{"formula": "Ni₄Pd", "sg": "I4/m", "case": "(1 2 1) face", "xc": "r²SCAN+rVV10", "surface formation energy [J/m2]": 2.20}
{"formula": "ZrRh₄Ir", "sg": "F4̄3m", "case": "(3 1 1) face", "xc": "DFT (r2SCAN)", "surface formation energy [J/m2]": 1.54}
{"formula": "CaB₃O₄(OH)₃", "sg": "P2₁/c", "case": "(1 1 1) face", "xc": "DFT (r2SCAN)", "surface formation energy [J/m2]": 0.56}
{"formula": "Ca2MnRuO6", "sg": "P21/c", "case": "(100) surface", "xc": "DFT (r2SCAN)", "surface formation energy [J/m2]": 1.34}
{"formula": "ordered PrMn₂Ge₀.₂₅Si₀.₇₅C", "sg": "Pmm2", "case": "(1 0 0) face", "xc": "DFT (r2SCAN)", "surface formation energy [J/m2]": 1.79}
{"formula": "InSe", "sg": "C2/m", "case": "(2 0 1̄) face", "xc": "r²SCAN+rVV10", "surface formation energy [J/m2]": 0.30}
{"formula": "Tl2Sn2S3", "sg": "C2/c", "case": "(31-1) surface", "xc": "r²SCAN+rVV10", "surface formation energy [J/m2]": 0.35}
{"formula": "Zr₄PtSi₄", "sg": "C2/m", "case": "(1 0 1̄) face", "xc": "DFT (r2SCAN)", "surface formation energy [J/m2]": 2.06}
{"formula": "R-Nb₂O₅", "case": "(0 0 1) face", "xc": "DFT (r2SCAN)", "surface formation energy [J/m2]": 0.62}
{"formula": "Pb₂TiO₄", "sg": "P4₂/mbc", "case": "(1 1 0) face", "xc": "r²SCAN+rVV10", "surface formation energy [J/m2]": 0.53}
{"formula": "LiCdBi", "sg": "P6₃mc", "case": "(112̄0) face", "xc": "r²SCAN+D4", "surface formation energy [J/m2]": 0.39}
{"formula": "Co2HfAl", "sg": "Fm-3m", "case": "(110) surface", "xc": "DFT (r2SCAN)", "surface formation energy [J/m2]": 2.37}
{"formula": "NaSrNbVO₆", "sg": "P2₁", "case": "(0 2 1) face", "xc": "DFT (r2SCAN)", "remark": "perhaps lowered by a distortion", "surface formation energy [J/m2]": 0.95}
{"formula": "Ca10Al6Si13N30", "sg": "P1", "case": "(013) surface", "xc": "DFT (r2SCAN)", "surface formation energy [J/m2]": 1.45}
{"formula": "Cs3SI", "sg": "Pnma", "case": "(101) surface", "xc": "DFT (r2SCAN)", "surface formation energy [J/m2]": 0.12}
{"formula": "Lu₂VMnC₃", "sg": "Cm", "case": "(0 0 1) face", "xc": "DFT-PBEsol", "surface formation energy [J/m2]": 2.05}
{"formula": "MgNi3Pd4", "sg": "P4/mmm", "case": "(114) surface", "xc": "DFT-PBEsol", "surface formation energy [J/m2]": 1.71}
{"formula": "Sb₂B₉N₉HBr₃", "sg": "C2", "case": "(0 0 1) face", "xc": "r²SCAN+rVV10", "surface formation energy [J/m2]": 0.13}
{"formula": "Ba2Fe3IrAs4", "sg": "C222", "case": "(010) surface", "xc": "DFT (r2SCAN)", "surface formation energy [J/m2]": 0.64}
{"formula": "Mg₂NiRh₅Si₂", "sg": "P4/mbm", "case": "(1 1 0) face", "xc": "DFT-PBEsol", "surface formation energy [J/m2]": 1.80}
{"formula": "LaMnCoSi₂", "sg": "P4/nmm", "case": "(0 0 1) face", "xc": "DFT (r2SCAN)", "surface formation energy [J/m2]": 1.51}
{"formula": "Li4Be3O5", "sg": "Imm2", "case": "(101) surface", "xc": "DFT (r2SCAN)", "surface formation energy [J/m2]": 1.06}
{"formula": "CsAgMoS₄", "sg": "P4/n", "case": "(1 2 0) face", "xc": "r²SCAN+rVV10", "surface formation energy [J/m2]": 0.26}
{"formula": "PtHg", "sg": "C2/m", "case": "(510) surface", "xc": "DFT (r2SCAN)", "surface formation energy [J/m2]": 0.87}